anatase (TiO2), Co at the Ti position (Co_Ti), charge 0, spin 1/2, about C2v symmetry, nucleus: Ti with 6 O at 1.92 to 2.00 Å, 3.03 Å from the atom with the most spin, mean of 2 alike
functional: HSE06
remark: hardly checked against measurements for such a metal; a lower, rearranged state exists
isotropic ⁴⁷Ti hyperfine coupling a: -2.89 MHz
axial ⁴⁷Ti hyperfine coupling b (A∥ = a + 2b): -0.35 MHz

tetragonal SrTiO3, Rh at the Ti position (Rh_Ti), charge +1, spin 1, about C1 symmetry, nucleus: Ti with 6 O at 1.85 to 2.14 Å, 3.99 Å from the atom with the most spin, mean of 2 alike
functional: r2SCAN on HSE06 geometries
remark: hardly checked against measurements for such a metal; some of the distortion may be the host's own; in a test radical the isotropic part was over 25% off the all-electron value
isotropic ⁴⁷Ti hyperfine coupling a: 0.83 MHz
axial ⁴⁷Ti hyperfine coupling b (A∥ = a + 2b): -0.03 MHz